Simulation summary

At the PBEsol level, Te_Se in Ag2CdSiS2Se2 [No. 5] (1-in-8 replacement) shows a substitution energy of 0.52 eV.
According to HSE06+D3(BJ), Nb_Ti in TiSe2 [No. 12] (1-in-12 replacement) (remark: doubtful: it includes the strain energy of another functional's geometry) has a substitution energy of 1.35 eV.
At the PET-OMat-S (machine-learned potential) level, N_C (next to 6 Ti) in Ti2Mo2C3 [No. 166] (1-in-12 replacement) shows a substitution energy of -2.08 eV.
At the r²SCAN level, Ba substituting for Rb in Rb2NaHgF6 [I4/m] (1 in 6) shows a substitution energy of -5.79 eV.
At the SevenNet-0 (machine-learned potential) level, Zn_Pd (next to 1 In, 6 Pd and 7 Ti) in Ti2Pd3In [No. 164] (1-in-18 replacement) shows a substitution energy of 0.37 eV.
At the HSE06 level, Sb_Ta in TaPd [No. 129] (1-in-16 replacement) shows a substitution energy of 0.22 eV.
According to rev-vdW-DF2, Ge_Sn (site 5 of 5) in Zr4NbNi5Sn5 [No. 160] (1-in-15 replacement) (remark: doubtful: it includes the strain energy of another functional's geometry) has a substitution energy of -0.32 eV.
At the r²SCAN level, Al_Ga (8-fold site) in CaRhGa3 [No. 107] (1-in-15 replacement) shows a substitution energy of -0.17 eV.
According to SOGGA, Al_Ge (site 2 of 4) in Sn3Ge4S3Se4 [No. 8] (1-in-12 replacement) (remark: doubtful: it includes the strain energy of another functional's geometry) has a substitution energy of -0.34 eV.
At the LDA level, In_Hg in Cu2HgSiSTe3 [No. 8] (1-in-4 replacement) shows a substitution energy of 0.08 eV.
At the r²SCAN level, Hf_Cu in CuCNS [No. 186] (1-in-8 replacement) shows a substitution energy of 1.91 eV.
At the SevenNet-l3i5 (machine-learned potential) level, Co_Ru in SrRu2GeP [No. 107] (1-in-10 replacement) shows a substitution energy of 0.21 eV.
At the r2SCAN+rVV10 level, Se_Hg in HgTe [No. 216] (1-in-16 replacement) shows a substitution energy of 1.41 eV.
According to MACE-MPA-0+D3(BJ) (machine-learned potential), In substituting for Mo (site 4 of 4) in Mo4S7Te [P3m1] (1 in 12) has a substitution energy of 3.32 eV.
According to PBEsol, C substituting for P (4-fold site) in Y2Ir4CuP3 [P-4m2] (1 in 12) has a substitution energy of 3.07 eV.
At the r2SCAN+D3(BJ)-ATM level, Be substituting for Se in β-InSe [P63/mmc] (1 in 16) (remark: doubtful: it includes the strain energy of another functional's geometry) shows a substitution energy of 4.34 eV.